Simulation summary

NbMnRuGa intermetallic (F4̄3m); MACE-MPA-0 (machine-learned potential) (remark: without LO-TO splitting); highest zone-center phonon: 237 cm⁻¹
Ac₂HfN₂S₂ (I4/mmm), +3% uniaxial strain parallel to [001]; r2SCAN meta-GGA (remark: doubtful); hole mass (harmonic mean over directions): 0.384 m_e
Co5Ni3Pt2 (Amm2); r2SCAN meta-GGA (remark: doubtful: it includes the strain energy of another functional's geometry); formation energy: 0.0 eV per atom
MoRu₄Al₃ intermetallic (P4/mmm); AM05; density of states within about 0.2 eV of the Fermi level: 0.431 states/eV per atom